Computed values

Compound; Space group; Method; Remark; Energy release (−ΔE) for reaction with water ice [eV per molecule]
Ca2Zr3O8; C2/m; DFT-r2SCAN; the crystal is unstable; 0.89